We ran DFT-PBEsol on URuGa$_{5}$ (P4/mmm, #123) (+1.2% shear strain between [110] and [001]) (remark: not the ground state) and found that its density of states within about 0.2 eV of the Fermi level is 0.836 states/eV per atom, its spin polarisation near the Fermi level is 6.26 %, its largest spin moment on one atom is 1.305 μB, its energy relative to the unstrained cell is 0.736 meV/atom and its shear stress is 1.116 GPa.
We ran WC on Pt5CuP (P4/mmm) and found that its density of states within about 0.2 eV of the Fermi level is 0.788 states/eV per atom.
We ran DFT-PBEsol on Zr4TaC5 (I4/m) and found that its density of states within about 0.2 eV of the Fermi level is 0.207 states/eV per atom, its shear modulus (Hill average) is 190.1 GPa, its Young's modulus (Hill average) is 457.7 GPa, its elastic constant C11 is 535.1 GPa, its elastic constant C12 is 129.6 GPa and its elastic constant C13 is 110.6 GPa.
We ran mBEEF on W$_{2}$N (P4$_{2}$/mnm, #136) (on the lattice of Ti2N) and found that its density of states within about 0.2 eV of the Fermi level is 0.511 states/eV per atom.